compound; space group; method; lowest q = 0 optical phonon frequency ν_opt (minus sign if imaginary) [cm⁻¹]; average ε∞; n∞ (orientational average)
SrScAgS3; Cmcm; DFT (PBEsol); 53.42; 7.733; 2.781